DFT results

r2SCAN with half a core hole run on a-InGaZnO4, O atom (neighbours Zn at 1.88 Å (which has 3 O), Zn at 1.98 Å (4 O), Zn at 2.05 Å (4 O), Zn at 2.12 Å (4 O); 2.34 Å from the defect) at an O vacancy (charge +2; the missing O was bonded to 2 In and 2 Zn; nearest metals Zn at 2.2 Å, In at 2.3 Å, In at 2.4 Å, Zn at 2.5 Å and Zn at 3.4 Å), broadened by 1 eV, energy scale aligned to the experimental peak of ZnO (remark: not checked against measurements; a learned potential made the glass) finished: O K-edge XANES peak height (absolute cross section, peak 1 of 3) = 1.18 Mb, X-ray absorption cross-section σ at the 2nd of 3 O K-edge peaks = 0.96 Mb, oxygen K-edge X-ray absorption cross section at peak 3 of 3 = 0.63 Mb